{"compound": "Nb₃MoS₈", "space_group": "R3m", "method": "r2SCAN+D3(BJ)", "remark": "doubtful: the cell and its end members may not have kept one structure", "ΔE_mix vs. R3m MoS₂ and R3m NbS₂ [meV/atom]": 5.328}